DFT results

According to DFT-PBE, Ga₃As₂Sb (space group Cm, #8) has a V/N of 26.0 Å3/atom. At the DFT-PBEsol level, Cs4Au6S5 (space group P31m) (-1.5% uniaxial strain along [11-20]) shows a strain energy Es of 0.235 meV atom⁻¹ and a σ (uniaxial, tension positive) of -0.154 GPa. According to PET-OMAD-S (machine-learned potential), LuZr (space group Cm, #8) ([010] axis strained by -2.4%, remaining dimensions unchanged) has a strain energy Es of 4.966 meV atom⁻¹ and a σ (uniaxial, tension positive) of -2.792 GPa. According to DFT-PBE, a sheet of NbSSe (-0.75% uniaxial strain in its plane, at right angles to a shortest lattice vector) (remark: doubtful) has a work function Φ of 5.61 eV. At the DFT-PBE level, InN (indium mononitride) (under biaxial strain of -1.5% in the (10-10) plane) shows a unit-cell parameter c of 5.690 angstrom, a density of 6.815 g/cc, a mean NN distance of 2.167 angstrom, a shortest N–X distance (X in the first shell) of 2.167 angstrom, a maximum distance from N to its first-shell neighbors of 2.173 angstrom and a perpendicular strain ε⊥ along the (10-10) normal of 1.312 %. In experiments on unstrained InN (P63mc), the density is 6.88 g/cm³. In experiments on unstrained InN (wurtzite, P63mc), a = 3.545, c = 5.703 Å (298 K). According to DFT-PBEsol, ZrMo₃N₄ (space group P-3m1, #164) (under 12 GPa pressure) has an electronic DOS in a window of about ±0.2 eV centered on the Fermi energy of 0.361 states/eV per atom. At the DFT-PBEsol level, ordered Cd₀.₅Zn₀.₅S (space group P3m1, #156) shows a static relative permittivity of 9.4. According to DFT (LDA), Fe2C (space group Pnnm) (+3% biaxial strain in the (100) plane, other dimensions held) has a magnetic moment of 1.16 μ_B/atom. In experiments on unstrained Fe2C (ε), the saturation moment per atom is 1.15 μB. At the DFT (LDA) level, GeSc₂SeTe₃ (space group Imm2, #44) (under uniaxial strain of -1.5% in the [010] direction) shows a strain energy Es of 3.276 meV atom⁻¹ and a σ (uniaxial, tension positive) of -2.580 GPa. According to DFT-PBE, ordered Sn₀.₂₅Ge₀.₇₅O₂ (space group C2/m, #12) (under biaxial strain of +0.5% in the (001) plane) has a strain energy Es of 0.467 meV atom⁻¹ and a mean biaxial stress (tension positive) of 1.620 GPa. According to vdW-DF-C09, HfZrSe4 (space group P-4m2) has a V/N of 23.5 Å3/atom. At the GW (G₀W₀@PBE) level, 2H-carborundum (wurtzite input cell) shows a calculated minimum direct band gap of 4.957 eV. As measured, SiC (cubic, F-43m) has a smallest direct gap of 6.0 eV (300 K). According to DFT-PBE, CaBi₂O₄ (space group R3m, #160) has a lowest optical phonon frequency at Γ (imaginary shown as negative) of -58.07 cm-1, a direction-averaged optical dielectric constant of 5.674, a mean long-wavelength refractive index of 2.382 and a double refraction (ne − no) of -0.114. According to DFT-PBEsol, ordered Ge₀.₇₅Si₀.₂₅ (space group P-4m2, #115) (under biaxial strain of -3% in the (100) plane) has a V/N of 21.2 Å3/atom. According to DFT-PBEsol, FeNi₂O₃ (space group P-3m1, #164) (under biaxial strain of +1.6% in the (10-10) plane) (remark: not the ground state; doubtful) has a magnetic moment of 1.17 μ_B/atom. According to SevenNet-0 (machine-learned potential), HfTaTiN₃ (space group Imm2, #44) (remark: without LO-TO splitting) has a highest Γ-point phonon frequency of 470 cm-1.